Simulation summary

O vacancy near the interfaces of HfO2 over SiO2 on Si(001), 2.6 Å into the amorphous SiO2 from interface 1, the upper (001) face of Si against SiO2, total charge 0, reaction: among the atoms of Si-Si + HF, a step that breaks F-H and forms Hf-O, O-Hf, Si-H and Si-F by r2SCAN + transition-state theory with a kT/h prefactor (remark: one path at one site in one model; a more direct path may be much lower; the reactants have a lower arrangement; not checked against measurements) -> log10 of the zero-point-energy-corrected forward reaction frequency in Hz (s⁻¹) at 125 °C 5.8, log10 of the zero-point-energy-corrected forward reaction frequency in Hz (s⁻¹) at 400 °C 9.0
Ge2O≡Si• center near the interface of HfO2/SiO2 with Si0.75Ge0.25(001) coherently strained to Si, 0.4 Å into the Si0.75Ge0.25 from interface 4, the lower (001) face of Si0.75Ge0.25 against SiO2, total charge 0, reaction: Si-H → H in one of that atom's back bonds by HSE06 + transition-state theory with a kT/h prefactor (remark: one path at one site in one model; this method missed its lab check) -> log10 of the zero-point-energy-corrected forward reaction frequency in Hz (s⁻¹) at 125 °C -11.4, log10 of the zero-point-energy-corrected forward reaction frequency in Hz (s⁻¹) at 400 °C -1.3
an N dangling bond (backed by two Si) near the interface of Si3N4 on the polar faces of Al0.25Ga0.75N, 5.2 Å into the amorphous Si3N4 from interface 1, the metal face, (0001), of Al0.25Ga0.75N against Si3N4, total charge 0, reaction: N• + H2 → N-H + H by HISS + transition-state theory with a kT/h prefactor (remark: one path at one site in one model; not checked against measurements) -> log10 of the zero-point-energy-corrected forward reaction frequency in Hz (s⁻¹) at 125 °C 4.2, log10 of the zero-point-energy-corrected forward reaction frequency in Hz (s⁻¹) at 400 °C 8.0, zero-point-corrected log10 of the reverse reaction rate in s⁻¹ at 125 °C 1.8, zero-point-corrected log10 of the reverse reaction rate in s⁻¹ at 400 °C 6.6
V_O near the a-SiO2/a-InGaZnO4 interface, 3.3 Å into the amorphous InGaZnO4 from interface 1, total charge +2, reaction: H in the O vacancy + H on a nearby anion → the vacancy + H2 by HISS + transition-state theory with a kT/h prefactor (remark: one path at one site in one model; not checked against measurements) -> log10 of the zero-point-energy-corrected forward reaction frequency in Hz (s⁻¹) at 125 °C -5.1, log10 of the zero-point-energy-corrected forward reaction frequency in Hz (s⁻¹) at 400 °C 2.5, zero-point-corrected log10 of the reverse reaction rate in s⁻¹ at 125 °C 8.8, zero-point-corrected log10 of the reverse reaction rate in s⁻¹ at 400 °C 10.7
a regular Si-N bond near the interface of Si2N2O on Si(001), 2.2 Å into the amorphous Si2N2O from interface 1, total charge 0, reaction: Si-N + H2 → Si-H + H-N by RPBE + transition-state theory with a kT/h prefactor (remark: one path at one site in one model; not checked against measurements) -> log10 of the zero-point-energy-corrected forward reaction frequency in Hz (s⁻¹) at 125 °C 0.8, log10 of the zero-point-energy-corrected forward reaction frequency in Hz (s⁻¹) at 400 °C 6.0, zero-point-corrected log10 of the reverse reaction rate in s⁻¹ at 125 °C -4.6, zero-point-corrected log10 of the reverse reaction rate in s⁻¹ at 400 °C 2.8
V_O near the interface of m-HfO2 (001) over amorphous SiO2, 0.2 Å into the monoclinic HfO2 from interface 1, total charge 0, reaction: the O vacancy + H2 → 2 H on its cations by HSE06 + transition-state theory with a kT/h prefactor (remark: one path at one site in one model; not checked against measurements) -> log10 of the zero-point-energy-corrected forward reaction frequency in Hz (s⁻¹) at 125 °C 1.8, log10 of the zero-point-energy-corrected forward reaction frequency in Hz (s⁻¹) at 400 °C 6.6, zero-point-corrected log10 of the reverse reaction rate in s⁻¹ at 125 °C -7.8, zero-point-corrected log10 of the reverse reaction rate in s⁻¹ at 400 °C 0.9
a regular Si-N bond near the interface of nitrided SiO2 on the polar faces of 4H-SiC, 0.3 Å into the amorphous SiO2 from interface 1, the Si face, (0001), of 4H-SiC against nitrided SiO2, total charge 0, reaction: Si-N + H2 → Si-H + H-N by HSE06 + transition-state theory with a kT/h prefactor (remark: one path at one site in one model; more than one step, with one saddle converged; not checked against measurements) -> log10 of the zero-point-energy-corrected forward reaction frequency in Hz (s⁻¹) at 125 °C -12.3, log10 of the zero-point-energy-corrected forward reaction frequency in Hz (s⁻¹) at 400 °C -1.8, zero-point-corrected log10 of the reverse reaction rate in s⁻¹ at 125 °C -1.6, zero-point-corrected log10 of the reverse reaction rate in s⁻¹ at 400 °C 4.5
silicon dangling bond backed by two Si and one O near the interface of SiO2 on Si0.75Ge0.25(001) biaxially strained to Si, 0.7 Å into the Si0.75Ge0.25 from interface 2, total charge 0, reaction: Si-H + H′2 → Si-H′ + HH′ by r2SCAN + transition-state theory with a kT/h prefactor (remark: one path at one site in one model; the same calculation in HSE06 missed its lab check) -> log10 of the zero-point-energy-corrected forward reaction frequency in Hz (s⁻¹) at 125 °C -4.9, log10 of the zero-point-energy-corrected forward reaction frequency in Hz (s⁻¹) at 400 °C 2.6
regular Ga-O bond near the a-HfO2/a-InGaZnO4 interface, 1.4 Å into the amorphous InGaZnO4 from interface 1, total charge 0, reaction: among the atoms of Ga-O + H2, a step that breaks Ga-H, Ga-H and O-H and forms Ga-H, Ga-H and O-H by HSE06 + transition-state theory with a kT/h prefactor (remark: one path at one site in one model; a more direct path may be much lower; not checked against measurements) -> log10 of the zero-point-energy-corrected forward reaction frequency in Hz (s⁻¹) at 125 °C 2.5, log10 of the zero-point-energy-corrected forward reaction frequency in Hz (s⁻¹) at 400 °C 7.0, zero-point-corrected log10 of the reverse reaction rate in s⁻¹ at 125 °C -2.5, zero-point-corrected log10 of the reverse reaction rate in s⁻¹ at 400 °C 4.0
a regular Hf-O bond near the interface of amorphous HfO2 on amorphous In3GaZn2O8, 1.7 Å into the amorphous HfO2 from interface 1, total charge 0, reaction: among the atoms of Hf-O + H2, a step that breaks Zn-O and H-H and forms In-H, Zn-O and O-H by r2SCAN + transition-state theory with a kT/h prefactor (remark: one path at one site in one model; a more direct path may be much lower; not checked against measurements) -> log10 of the zero-point-energy-corrected forward reaction frequency in Hz (s⁻¹) at 125 °C 8.8, log10 of the zero-point-energy-corrected forward reaction frequency in Hz (s⁻¹) at 400 °C 10.7, zero-point-corrected log10 of the reverse reaction rate in s⁻¹ at 125 °C 8.1, zero-point-corrected log10 of the reverse reaction rate in s⁻¹ at 400 °C 10.3
Si4O5N2/Si(001), Si dangling bond (backed by three Si, a centre of the Pb family) near the interface, 0.9 Å into the Si from interface 1, total charge 0, reaction: Si-H + H′2 → Si-H′ + HH′ by r2SCAN + transition-state theory with a kT/h prefactor (remark: one path at one site in one model; the same calculation in HSE06 missed its lab check) -> log10 of the zero-point-energy-corrected forward reaction frequency in Hz (s⁻¹) at 125 °C -11.4, log10 of the zero-point-energy-corrected forward reaction frequency in Hz (s⁻¹) at 400 °C -1.2, zero-point-corrected log10 of the reverse reaction rate in s⁻¹ at 125 °C -10.3, zero-point-corrected log10 of the reverse reaction rate in s⁻¹ at 400 °C -0.6
regular In-O bond near the a-Al2O3/a-InGaZnO4 interface, 2.0 Å into the amorphous InGaZnO4 from interface 1, total charge 0, reaction: In-O + NH3 → In-NH2 + H-O by HISS + transition-state theory with a kT/h prefactor (remark: one path at one site in one model; the bonds that change differ from those named; an end point may not be fully relaxed; more than one step, with one saddle converged; not checked against measurements) -> log10 of the zero-point-energy-corrected forward reaction frequency in Hz (s⁻¹) at 125 °C 3.2, log10 of the zero-point-energy-corrected forward reaction frequency in Hz (s⁻¹) at 400 °C 7.4
a Si dangling bond (backed by one Ge, one O and one Si) near the interface of SiO2 on Si0.5Ge0.5(001) strained to Si, 0.7 Å into the Si0.5Ge0.5 from interface 2, total charge 0, reaction: Si• + H2 → Si-H + H by HSE06 + transition-state theory with a kT/h prefactor (remark: one path at one site in one model; the released atom ends up bonded, not free; this method missed its lab check) -> log10 of the zero-point-energy-corrected forward reaction frequency in Hz (s⁻¹) at 125 °C 8.8, log10 of the zero-point-energy-corrected forward reaction frequency in Hz (s⁻¹) at 400 °C 10.7, zero-point-corrected log10 of the reverse reaction rate in s⁻¹ at 125 °C 7.1, zero-point-corrected log10 of the reverse reaction rate in s⁻¹ at 400 °C 9.7
a Si dangling bond (backed by three N) near the interface of SiO2 on Si3N4, 2.0 Å into the amorphous Si3N4 from interface 1, total charge 0, reaction: Si-H → bare Si + H on a nearby anion by RPBE + transition-state theory with a kT/h prefactor (remark: one path at one site in one model; not checked against measurements) -> log10 of the zero-point-energy-corrected forward reaction frequency in Hz (s⁻¹) at 125 °C -25.5, log10 of the zero-point-energy-corrected forward reaction frequency in Hz (s⁻¹) at 400 °C -9.6
N vacancy near the interface of Si3N4 on the polar faces of GaN, 1.4 Å into the amorphous Si3N4 from interface 2, the N face, (000-1), of GaN against Si3N4, total charge +2, reaction: H in the N vacancy → the vacancy + H on a nearby anion by HSE06 + transition-state theory with a kT/h prefactor (remark: one path at one site in one model; not checked against measurements) -> log10 of the zero-point-energy-corrected forward reaction frequency in Hz (s⁻¹) at 125 °C 1.2, log10 of the zero-point-energy-corrected forward reaction frequency in Hz (s⁻¹) at 400 °C 6.2, zero-point-corrected log10 of the reverse reaction rate in s⁻¹ at 125 °C -18.4, zero-point-corrected log10 of the reverse reaction rate in s⁻¹ at 400 °C -5.4
O vacancy near the interfaces of Hf0.5Zr0.5O2 over SiO2 on Si(001), 0.1 Å into the amorphous Hf0.5Zr0.5O2 from interface 2, the first interface of SiO2 with Hf0.5Zr0.5O2, total charge +1, reaction: H in the O vacancy → the vacancy + H on a nearby anion by HSE06 + transition-state theory with a kT/h prefactor (remark: one path at one site in one model; not checked against measurements) -> log10 of the zero-point-energy-corrected forward reaction frequency in Hz (s⁻¹) at 125 °C -9.5, log10 of the zero-point-energy-corrected forward reaction frequency in Hz (s⁻¹) at 400 °C -0.1
silicon dangling bond back-bonded to three silicon atoms near the interface of HfO2 with Si(001), 0.6 Å into the Si from interface 1, the upper (001) face of Si against HfO2, total charge +1, reaction: Si-H + H in a bond of the channel → bare Si + H2 by r2SCAN + transition-state theory with a kT/h prefactor (remark: one path at one site in one model; the same calculation in HSE06 missed its lab check) -> log10 of the zero-point-energy-corrected forward reaction frequency in Hz (s⁻¹) at 125 °C -15.6, log10 of the zero-point-energy-corrected forward reaction frequency in Hz (s⁻¹) at 400 °C -3.7, zero-point-corrected log10 of the reverse reaction rate in s⁻¹ at 125 °C -8.0, zero-point-corrected log10 of the reverse reaction rate in s⁻¹ at 400 °C 0.7
near-interface Si dangling-bond defect backed by one Si and two O in SiO2 on Si(001) (model 2), 0.9 Å into the amorphous SiO2 from interface 1, total charge 0, reaction: Si-H → bare Si + H in a nearby bond by r2SCAN + transition-state theory with a kT/h prefactor (remark: one path at one site in one model; more than one step, with one saddle converged; the same calculation in HSE06 missed its lab check) -> log10 of the zero-point-energy-corrected forward reaction frequency in Hz (s⁻¹) at 125 °C -24.4, log10 of the zero-point-energy-corrected forward reaction frequency in Hz (s⁻¹) at 400 °C -8.9, zero-point-corrected log10 of the reverse reaction rate in s⁻¹ at 125 °C 8.6, zero-point-corrected log10 of the reverse reaction rate in s⁻¹ at 400 °C 10.6
near-interface N-Si2 dangling bond in the Si3N4/Si(001) system, 1.6 Å into the amorphous Si3N4 from interface 1, total charge 0, reaction: N-H + H′2 → N-H′ + HH′ by r2SCAN + transition-state theory with a kT/h prefactor (remark: one path at one site in one model; more than one step, with one saddle converged; not checked against measurements) -> log10 of the zero-point-energy-corrected forward reaction frequency in Hz (s⁻¹) at 125 °C -14.5, log10 of the zero-point-energy-corrected forward reaction frequency in Hz (s⁻¹) at 400 °C -3.1, zero-point-corrected log10 of the reverse reaction rate in s⁻¹ at 125 °C -14.5, zero-point-corrected log10 of the reverse reaction rate in s⁻¹ at 400 °C -3.1
an O vacancy near the interface of amorphous Al2O3 on bixbyite In2O3(001), 2.4 Å into the bixbyite In2O3 from interface 1, total charge +1, reaction: H in the O vacancy → the vacancy + H on a nearby anion by HSE06 + transition-state theory with a kT/h prefactor (remark: one path at one site in one model; not checked against measurements) -> log10 of the zero-point-energy-corrected forward reaction frequency in Hz (s⁻¹) at 125 °C -8.2, log10 of the zero-point-energy-corrected forward reaction frequency in Hz (s⁻¹) at 400 °C 0.7
silicon dangling bond back-bonded to three silicon atoms near the interface of Al2O3 with Si(001), 0.9 Å into the Si from interface 1, the upper (001) face of Si against Al2O3, total charge 0, reaction: Si-H → H in one of that atom's back bonds by RPBE + transition-state theory with a kT/h prefactor (remark: one path at one site in one model; the same calculation in HSE06 missed its lab check) -> log10 of the zero-point-energy-corrected forward reaction frequency in Hz (s⁻¹) at 125 °C -6.5, log10 of the zero-point-energy-corrected forward reaction frequency in Hz (s⁻¹) at 400 °C 1.7, zero-point-corrected log10 of the reverse reaction rate in s⁻¹ at 125 °C 5.2, zero-point-corrected log10 of the reverse reaction rate in s⁻¹ at 400 °C 8.6
an O vacancy near the interface of amorphous HfO2 on amorphous InGa3Zn2O8, 1.7 Å into the amorphous InGa3Zn2O8 from interface 2, total charge +1, reaction: H in the O vacancy → the vacancy + H on a nearby anion by HISS + transition-state theory with a kT/h prefactor (remark: one path at one site in one model; more than one step, with one saddle converged; not checked against measurements) -> log10 of the zero-point-energy-corrected forward reaction frequency in Hz (s⁻¹) at 125 °C -1.7, log10 of the zero-point-energy-corrected forward reaction frequency in Hz (s⁻¹) at 400 °C 4.5, zero-point-corrected log10 of the reverse reaction rate in s⁻¹ at 125 °C -3.2, zero-point-corrected log10 of the reverse reaction rate in s⁻¹ at 400 °C 3.6
a regular O atom near the interface of amorphous HfO2 on amorphous In2O3, 1.6 Å into the amorphous In2O3 from interface 2, total charge +1, reaction: O-H → H on another O, sought towards the channel's middle by r2SCAN + transition-state theory with a kT/h prefactor (remark: one path at one site in one model; the reactants have a lower arrangement; not checked against measurements) -> log10 of the zero-point-energy-corrected forward reaction frequency in Hz (s⁻¹) at 125 °C 10.3, log10 of the zero-point-energy-corrected forward reaction frequency in Hz (s⁻¹) at 400 °C 11.6
V_O near the a-Al2O3/a-In3GaZn2O8 interface, 2.4 Å into the amorphous In3GaZn2O8 from interface 2, total charge 0, reaction: the O vacancy + H2 → 2 H on its cations by r2SCAN + transition-state theory with a kT/h prefactor (remark: one path at one site in one model; not checked against measurements) -> log10 of the zero-point-energy-corrected forward reaction frequency in Hz (s⁻¹) at 125 °C -2.7, log10 of the zero-point-energy-corrected forward reaction frequency in Hz (s⁻¹) at 400 °C 3.9, zero-point-corrected log10 of the reverse reaction rate in s⁻¹ at 125 °C 2.8, zero-point-corrected log10 of the reverse reaction rate in s⁻¹ at 400 °C 7.1